* monoclinic ZrO2 (P21/c), Ir on Zr's site, charge 0, spin 1/2, about C1 symmetry, nucleus: Zr with 7 O at 2.06 to 2.32 Å, 3.36 Å from the atom with the most spin: HSE06 hybrid DFT (remark: hardly checked against measurements for such a metal; the isotropic part is numerically unsure by about 3 MHz; the isotropic part lacks core polarization) ⁹¹Zr isotropic hyperfine coupling constant -10.7 MHz